First-principles data

According to HSE06 on r2SCAN geometries, an O atom (bonded to 1 In and 2 Zn; 3.92 Å from the defect) at an O vacancy (charge 0; the missing O was bonded to 2 In and 1 Zn; nearest metals Zn at 1.6 Å, In at 1.9 Å, In at 2.5 Å, Ga at 3.0 Å and Ga at 3.5 Å) in amorphous InGaZnO4 of low density (4.75 g/cm³) (remark: such values missed their lab check; a learned potential made the glass) has a ¹⁷O quadrupole coupling C_Q (eQV_zz/h) of 5.59 MHz.